Calculated properties

We ran SevenNet-l3i5 (machine-learned potential) on W3Mo2 (Fmmm) (+1.5% uniaxial strain along [001]) and found that its energy relative to the unstrained cell is 2.262 meV/atom and its uniaxial stress, positive in tension is 3.026 GPa.

When In4BNP4 (R3m, #160) (uniaxially strained by -3.6% along [0001]) is calculated with r2SCAN, the energy relative to the unstrained cell is 14.03 meV/atom and the uniaxial stress, positive in tension is -5.888 GPa.

We ran r2SCAN on Zn2MgO3 (P3m1, #156) (uniaxially strained by +1.2% along [11-20]) and found that its energy relative to the unstrained cell is 0.662 meV/atom and its uniaxial stress, positive in tension is 1.480 GPa.

We ran PBEsol on CsBrF6 (R-3m, #166) (uniaxially strained by -1.5% along [0001]) and found that its energy relative to the unstrained cell is 0.201 meV/atom and its uniaxial stress, positive in tension is -0.214 GPa.

When ordered Cd0.5Mg0.5Se (P3m1, #156) (applied [11-20]–[1-100] shear of +3.6%) is calculated with PET-OMat-S+D3(BJ) (machine-learned potential), the energy relative to the unstrained cell is 1.489 meV/atom and the shear stress is 0.488 GPa.

We ran PBEsol on Mn2Ge (P6_3/mmc, #194) (+1.5% (0001) biaxial strain) and found that its energy relative to the unstrained cell is 6.876 meV/atom and its mean in-plane stress, positive in tension is 6.150 GPa.

When Co3CrS4 (P-43m, #215) (+1% (001) biaxial strain) is calculated with optB88-vdW, the energy relative to the unstrained cell is 1.460 meV/atom and the mean in-plane stress, positive in tension is 1.380 GPa.

When Cu2Pd3W (P4/mmm, #123) (-2% (001) biaxial strain) is calculated with r2SCAN (remark: doubtful), the energy relative to the unstrained cell is 7.396 meV/atom.

We ran PET-MAD-S 1.6 (machine-learned potential) on AuCu5Sn6 (C2/m) (+6.75% shear strain between [001] and [010]) and found that its energy relative to the unstrained cell is 5.925 meV/atom and its shear stress is 1.375 GPa.

When Sc5RbTe8 (C2/m, #12) (uniaxially strained by +2% along [100]) is calculated with PBEsol, the energy relative to the unstrained cell is 1.507 meV/atom and the uniaxial stress, positive in tension is 0.823 GPa.

When GaMo4Te4Se4 (F-43m, #216) (-1.5% (001) biaxial strain) is calculated with PET-OMat-S (machine-learned potential), the energy relative to the unstrained cell is 4.103 meV/atom and the mean in-plane stress, positive in tension is -1.889 GPa.

When Sn2Cu2Y (P4/nmm, #129) (-2% (001) biaxial strain) is calculated with r2SCAN+D3(BJ)-ATM (remark: doubtful), the energy relative to the unstrained cell is 6.617 meV/atom.

When GdVO4 (I41/amd) (+1.5% uniaxial strain along [110]) is calculated with MACE-MPA-0 (machine-learned potential), the energy relative to the unstrained cell is 0.507 meV/atom and the uniaxial stress, positive in tension is 0.766 GPa.

We ran PET-OMat-S (machine-learned potential) on scheelite-type VScO4 (I4_1/a, #88) (uniaxial strain ∥ [110]: -2.4%, transverse dimensions constant) and found that its energy relative to the unstrained cell is 4.520 meV/atom and its uniaxial stress, positive in tension is -5.583 GPa.

We ran PET-OMat-S (machine-learned potential) on AlB2-type YSi2 (applied [1-100]–[11-20] shear of +2.25%) and found that its energy relative to the unstrained cell is 0.041 meV/atom and its shear stress is 0.022 GPa.

When Co3NiGe3Si (R3, #146) (-1.6% (10-10) biaxial strain) is calculated with PET-MAD-S 1.6 (machine-learned potential), the energy relative to the unstrained cell is 5.316 meV/atom and the mean in-plane stress, positive in tension is -4.783 GPa.